Calculated properties

r2SCAN-D4//ωB97X-D3(BJ) run on the gas-phase dissociative ionization e⁻ + CoBr → Co⁺ + Br + 2 e⁻ (remark: not checked against measurements; the double hybrid and the other functionals disagree; includes a large, rough spin-orbit shift) finished: thermochemical threshold energy at 0 K = 11.44 eV
PBE0-D3(BJ)//ωB97X-D3(BJ) run on e + CoI₂ → I + CoI+ + 2e (dissociative ionization, gas phase) (remark: not checked against measurements; includes a large, rough spin-orbit shift; an electronic state is unsure) finished: thermochemical threshold energy at 0 K = 11.12 eV
CCSD(T)//ωB97X-D3(BJ) run on reaction MnBr(CO)₂(g) + e⁻ → Mn(CO)₂⁻(g) + Br(g) (remark: not checked against measurements; a ground state's spin is unsure) finished: thermochemical threshold energy at 0 K = 3.09 eV
ωB97M-V//ωB97X-D3(BJ) run on the gas-phase dissociative electron attachment e⁻ + GeH3(OH) → GeH2(OH) + H⁻ (remark: not checked against measurements) finished: thermochemical threshold energy at 0 K = 2.71 eV
CCSD(T)//ωB97X-D3(BJ) run on electron-impact fragmentation of GaH₃(AsH₃) gas into the cation GaH₂(AsH₃)⁺ and the atomic anion H⁻ (remark: not checked against measurements) finished: thermochemical threshold energy at 0 K = 8.69 eV
r2SCAN-D4//ωB97X-D3(BJ) run on gas-phase dissociative ionization e⁻ + NbO(OMe)3 → NbO(OMe)2 + OCH3⁺ (rearranged) + 2 e⁻ (remark: not checked against measurements) finished: thermochemical threshold energy at 0 K = 11.92 eV
r2SCAN-D4//ωB97X-D3(BJ) run on gas-phase reaction e + TaF₂Cl₂ → TaF₂Cl + Cl⁺ + 2e (remark: not checked against measurements) finished: thermochemical threshold energy at 0 K = 17.44 eV
r2SCAN-D4//ωB97X-D3(BJ) run on gas-phase ion-pair formation e⁻ + BBr3(thf) → BBr2(thf)⁺ + Br⁻ + e⁻, thf: tetrahydrofuran (remark: not checked against measurements) finished: thermochemical threshold energy at 0 K = 5.76 eV
ωB97M-V//ωB97X-D3(BJ) run on the gas-phase dissociative ionization e⁻ + GaMe(SH) → GaMe + SH⁺ + 2 e⁻ (remark: not checked against measurements) finished: thermochemical threshold energy at 0 K = 12.37 eV
ωB97M-V//ωB97X-D3(BJ) run on gas-phase dissociative ionization e⁻ + ZrCpCl → ZrCp⁺ + Cl + 2 e⁻ (remark: not checked against measurements) finished: thermochemical threshold energy at 0 K = 10.98 eV
ωB97M-V//ωB97X-D3(BJ) run on gas-phase negative ion formation via e⁻ + SiOBr → SiBr + O⁻ (remark: not checked against measurements) finished: thermochemical threshold energy at 0 K = 4.10 eV
ωB97M-V//ωB97X-D3(BJ) run on gas-phase ion-pair formation e⁻ + IrCp(NCMe) → IrCp⁻ + MeCN⁺ + e⁻, NCMe: acetonitrile (remark: not checked against measurements) finished: thermochemical threshold energy at 0 K = 12.47 eV